At the rev-vdW-DF2 level, the reaction RuCl2(CO)3* → RuCl2(CO)2* + CO* on Al-terminated RuAl(100) precovered with 5.6 CH3 per nm² (1.07 nm² cell) (remark: this method missed its lab check on clean surfaces' barriers; the layer rearranges into a higher form than its reference, and a lower one may exist; it binds differently on the clean surface) shows a ΔΔE_TS (covered − clean, each vs. gas phase) of 2.05 eV.
At the rev-vdW-DF2 level, the reaction Rh(hfac)(CO)2* → Rh(CO)2* + hfac* on Rh(211) precovered with 5.6 CO per nm² (1.78 nm² cell, hfac: hexafluoroacetylacetonate) (remark: this method missed its lab check on clean surfaces' barriers; the barrier may be too high, as the path starts above the reactants' lowest state; DFT didn't follow the whole path; it binds differently on the clean surface; the clean surface's value is doubtful) shows a ΔΔE_TS (covered − clean, each vs. gas phase) of 2.07 eV.
According to r2SCAN+rVV10//rev-vdW-DF2, the reaction ScCp3* + H* → ScCp2* + CpH* on Al/Sc-terminated Al3Sc(111) precovered with 6.9 H per nm² (2.03 nm² cell) (remark: the same calculation in rev-vdW-DF2 missed its lab check on clean surfaces' barriers; the surface itself rearranges; the search may have missed a lower arrangement of the layer; a lower path, on which other bonds change too, may exist; only an estimate, as no saddle converged; the clean surface's cell may differ in width; the clean surface's value is doubtful) has a ΔΔE_TS (covered − clean, each vs. gas phase) of 1.12 eV.
At the optB88-vdW//rev-vdW-DF2 level, the reaction cyclo[C(CC)CHCHCHCH]* → CHCHCHCHCCC* on Mo(110) precovered with 10.7 O per nm² (surface cell area 1.12 nm²) (remark: the same calculation in rev-vdW-DF2 missed its lab check on clean surfaces' barriers; the layer has a lower arrangement that the search missed; the barrier may be far too high, as the path may not begin at the reactant's lowest pose; the layer rearranges into a higher form than its reference, and a lower one may exist) shows a ΔΔE_TS (covered − clean, each vs. gas phase) of 2.89 eV.
According to rev-vdW-DF2, breakdown of Zn(C$_2$H$_5$)$_2$* into Zn(C$_2$H$_5$)* and C$_2$H$_5$* on an Ru(0001) surface carrying a preadsorbed F layer of 11.8 atoms per nm² (surface cell area 1.02 nm²) (remark: this method missed its lab check on clean surfaces' barriers; only an estimate, as no saddle converged; a reactant or product has no intact minimum; the clean surface's value is doubtful; it binds differently on the clean surface) has a ΔΔE_TS (covered − clean, each vs. gas phase) of -0.65 eV.
At the optB88-vdW//rev-vdW-DF2 level, CH$_3$OH* → CH$_3$* + OH* on the Ir(211) surface with 1.6 (EtCp) nm⁻² preadsorbed (surface cell area 1.82 nm²) (remark: the same calculation in rev-vdW-DF2 missed its lab check on clean surfaces' barriers; the clean surface's cell may differ in width) shows a ΔΔE_TS (covered − clean, each vs. gas phase) of 0.04 eV.
At the optB88-vdW//rev-vdW-DF2 level, TaF$_5$* → TaF$_4$* + F* on Cl-precovered, Si-terminated TaSi$_2$(10-12) (7.9 Cl/nm²) (surface cell area 1.53 nm²) (remark: the same calculation in rev-vdW-DF2 missed its lab check on clean surfaces' barriers; the surface itself rearranges; counts from the reactant's rearranged layer; the top may be too high, as its layer is in a higher form than the reactant's; may include a further rebuilding of the surface; it binds differently on the clean surface) shows a ΔΔE_TS (covered − clean, each vs. gas phase) of 1.56 eV.
According to optB88-vdW//rev-vdW-DF2, the reaction HI* → H* + I* on Co/Si-terminated CoSi(100) precovered with 6.0 I per nm² (surface cell area 1.17 nm²) (remark: the same calculation in rev-vdW-DF2 missed its lab check on clean surfaces' barriers; it binds differently on the clean surface; the clean surface's value is doubtful) has a ΔΔE_TS (covered − clean, each vs. gas phase) of 1.08 eV.
According to rev-vdW-DF2, the surface reaction HCl(a) → Cl(a) + H(a) over Si-terminated Mo$_3$Si(110) precovered by Cl at 8.9 per nm² (surface cell area 1.35 nm²) (remark: this method missed its lab check on clean surfaces' barriers; the layer rearranges into a higher form than its reference, and a lower one may exist; the clean surface's value is doubtful) has a ΔΔE_TS (covered − clean, each vs. gas phase) of 1.25 eV.
At the RPBE//rev-vdW-DF2 level, the dissociation of adsorbed SiH$_2$Cl$_2$ into adsorbed SiH$_2$Cl and Cl on PF$_3$-precovered Ni/Si-terminated NiSi(111) (2.6 PF$_3$/nm²) (surface cell area 1.16 nm²) (remark: the saddle is mainly another motion than the bond's breaking; the clean surface's value is doubtful) shows a ΔΔE_TS (covered − clean, each vs. gas phase) of 0.64 eV.
According to r2SCAN+rVV10//rev-vdW-DF2, the reaction RhCl(CO)2* → Rh(CO)2* + Cl* on Si-terminated MnP-type RhSi(011) (axes b < a < c) precovered with 7.6 Cl per nm² (1.58 nm² cell) (remark: the same calculation in rev-vdW-DF2 missed its lab check on clean surfaces' barriers; the layer rearranges into a higher form than its reference, and a lower one may exist) has a ΔΔE_TS (covered − clean, each vs. gas phase) of 1.43 eV.
According to r2SCAN+rVV10//rev-vdW-DF2, Si$_2$H$_6$* dissociation into SiH$_3$SiH$_2$* and H* on the Si-terminated (112) surface of tetragonal WSi$_2$ with 16.9 preadsorbed F atoms per nm² (surface cell area 1.24 nm²) (remark: the same calculation in rev-vdW-DF2 missed its lab check on clean surfaces' barriers; the layer has a lower arrangement that the search missed; the surface itself rearranges; counts from the reactant's rearranged layer; the top may be too high, as its layer is in a higher form than the reactant's; may include a further rebuilding of the surface; it binds differently on the clean surface) has a ΔΔE_TS (covered − clean, each vs. gas phase) of 1.14 eV.
According to RPBE//rev-vdW-DF2, the reaction Al(CH3)2Cl* → Al(CH3)Cl* + CH3* on Al-terminated Al3Ta(110) precovered with 3.6 N(CH3)2 per nm² (1.4 nm² cell) (remark: the layer rearranges into a higher form than its reference, and a lower one may exist; the clean surface was searched harder than the layer; the clean surface's value is doubtful) has a ΔΔE_TS (covered − clean, each vs. gas phase) of 1.84 eV.
At the rev-vdW-DF2 level, the reaction AlCl3* → AlCl2* + Cl* on Al/Ir-terminated IrAl(110) precovered with 7.8 Cl per nm² (1.02 nm² cell) (remark: this method missed its lab check on clean surfaces' barriers; the layer rearranges into a higher form than its reference, and a lower one may exist; only an estimate, as no saddle converged; the clean surface's value is doubtful) shows a ΔΔE_TS (covered − clean, each vs. gas phase) of 3.04 eV.
At the rev-vdW-DF2 level, the reaction Al(C2H5)3* → Al(C2H5)2* + C2H5* on Al/Ni-terminated NiAl(110) precovered with 2.4 dmap per nm² (1.64 nm² cell, dmap: 1-dimethylamino-2-propoxide) (remark: this method missed its lab check on clean surfaces' barriers; the layer has a lower arrangement that the search missed; the saddle has no imaginary mode on a rigid slab; it binds differently on the clean surface; the clean surface's cell may differ in width) shows a ΔΔE_TS (covered − clean, each vs. gas phase) of 1.11 eV.
According to optB88-vdW//rev-vdW-DF2, the reaction AlH3(N(CH3)3)* → AlH2(N(CH3)3)* + H* on Al-terminated Al3Ti(110) precovered with 3.6 N(CH3)2 per nm² (surface cell area 1.4 nm²) (remark: the same calculation in rev-vdW-DF2 missed its lab check on clean surfaces' barriers; the layer rearranges into a higher form than its reference, and a lower one may exist; it binds differently on the clean surface) has a ΔΔE_TS (covered − clean, each vs. gas phase) of 1.13 eV.
At the optB88-vdW//rev-vdW-DF2 level, SiH$_2$Cl$_2$* dissociation to SiHCl$_2$* + H* on the (10-12) face of Si-terminated NbSi$_2$ carrying 7.8 CH$_3$O per nm² (surface cell area 1.53 nm²) (remark: the same calculation in rev-vdW-DF2 missed its lab check on clean surfaces' barriers; the saddle has no imaginary mode on a rigid slab; the surface itself rearranges; the layer rearranges into a higher form than its reference, and a lower one may exist; it binds differently on the clean surface) shows a ΔΔE_TS (covered − clean, each vs. gas phase) of 1.93 eV.
At the r2SCAN+rVV10//rev-vdW-DF2 level, the reaction SiH3N(CH3)2* → SiH2N(CH3)2* + H* on Si-terminated C54-TiSi2(111) precovered with 4.4 CH3CH(CH3)O per nm² (1.36 nm² cell) (remark: the same calculation in rev-vdW-DF2 missed its lab check on clean surfaces' barriers; the layer has a lower arrangement that the search missed; the surface itself rearranges; counts from the reactant's rearranged layer; the top may be too high, as its layer is in a higher form than the reactant's; the search may have missed a lower arrangement of the layer; it binds differently on the clean surface) shows a ΔΔE_TS (covered − clean, each vs. gas phase) of 2.44 eV.
At the rev-vdW-DF2 level, the reaction Al(CH3)2Cl* → Al(CH3)Cl* + CH3* on Al-terminated γ-TiAl(110) precovered with 17.5 F per nm² (surface cell area 1.37 nm²) (remark: this method missed its lab check on clean surfaces' barriers; the layer has a lower arrangement that the search missed; the barrier may be too high, as the path starts above the reactants' lowest state; the surface itself rearranges; the search may have missed a lower arrangement of the layer; may include a further rebuilding of the surface; DFT didn't follow the whole path; it binds differently on the clean surface) shows a ΔΔE_TS (covered − clean, each vs. gas phase) of 1.11 eV.
At the RPBE//rev-vdW-DF2 level, the reaction H2* + Cl* → HCl* + H* on Si-terminated PtSi(011) (axes b < a < c) precovered with 6.3 Cl per nm² (surface cell area 1.58 nm²) shows a ΔΔE_TS (covered − clean, each vs. gas phase) of 1.58 eV.
According to r2SCAN+rVV10//rev-vdW-DF2, the reaction Ni(CH2CHCH2)(Cp)* → Ni(cyclo[CCHCHCHCH])(CH2CHCH2)* + H* on Ni-terminated δ-Ni2Si(100) (axes b < a < c) precovered with 1.9 CH2CHCH2 per nm² (1.05 nm² cell) (remark: the same calculation in rev-vdW-DF2 missed its lab check on clean surfaces' barriers; the barrier may be too high, as the path starts above the reactants' lowest state; it binds differently on the clean surface) has a ΔΔE_TS (covered − clean, each vs. gas phase) of 1.14 eV.